Calculated properties

DFT (r2SCAN) run on Pt4Ni3Ta2 in C2/m, monoclinic finished: interband ε2 (3 eV) = 23, interband ε2 (5 eV) = 9.0
hybrid DFT (HSE06) run on HoTl3Sb2Se6 in C2/m, monoclinic (remark: 4f levels left out) finished: computed band gap = 1.07 eV
DFT (r2SCAN) run on Pd5Sr2P2 in P4/mmm, tetragonal finished: elastic constant (C11) = 143 GPa, elastic constant (C12) = 72.5 GPa, elastic constant (C13) = 82.9 GPa, elastic constant (C33) = 149 GPa, elastic constant (C44) = 52.6 GPa, elastic constant (C66) = 38.9 GPa
DFT (r2SCAN) run on AuNi2Fe in I4/mmm, tetragonal finished: electrons per atom (filled shells, Fe 3d) = 6.6, band centre from the Fermi level (filled shells, Fe 3d) = -3.49 eV, electrons per atom (filled shells, Ni 3d) = 8.9, band centre from the Fermi level (filled shells, Ni 3d) = -1.88 eV, electrons per atom (filled shells, Au 5d) = 9.6, band centre from the Fermi level (filled shells, Au 5d) = -5.48 eV
DFT (r2SCAN) run on Ga2Zr3 in P4/mbm, tetragonal finished: net magnetic moment = 0.00 μB/atom
DFT (r2SCAN) run on Dy2SmNa3S6 in C2/m, monoclinic finished: mean electron effective mass = 0.55 m_e
DFT (r2SCAN) run on antiperovskite InLu3N finished: nearest neighbours (Lu–N) = 2.33 Å, nearest neighbours (Lu–In) = 3.29 Å
r2SCAN+U run on UNa3F7 in Cm, monoclinic finished: formation energy = -3.45 eV/atom